First-principles data

compound	symmetry	theory	remark	compression modulus [GPa]	measured
SrZrSb2O8	Cmmm	hybrid DFT (HSE06)	-	172	-
ZrTi6Ge4	R-3m	PET-OMat-S (machine-learned potential)	-	122	-
Sr4Al3In	Pm	PET-OMat-S (machine-learned potential)	-	21	-
Ag1 Bi1 Hg3 O6	#167	DFT (r2SCAN)	doubtful: the cell is unstable against strain in DFT	55	-
TiCu3Ni2	R3m	DFT (PBEsol)	-	183	-
Pt5Al	P4/mmm	PET-OMat-S (machine-learned potential)	-	221	-
Cr1 Mn2 Ni1	#225	DFT (PBEsol)	doubtful	181	-
Ag8 Cu1	#162	DFT (PBEsol)	-	123	-
Cd3 Mg1 S4	#215	PBEsol+D3(BJ)	-	62	-
Fe6CrMo2Mn3	Immm	DFT (PBEsol)	-	249	-
Ca1 Mo1 O4	#125	DFT (PBEsol)	-	83	Ca1 Mo1 O4 (I41/a): bulk modulus = 80 GPa
S1 Sn5 Te4	#166	DFT (PBEsol)	-	49	-
V6Cr2Mo3In	Immm	SevenNet-l3i5 (machine-learned potential)	-	228	-
Ba1 Ga4 Pd2 Rh1	#166	MACE-MPA-0 (machine-learned potential)	-	64	-
I2 O1 Th1	#160	rVV10	-	43	-
Fe2 Ni6 Pt1	#12	MACE-MPA-0 (machine-learned potential)	-	209	-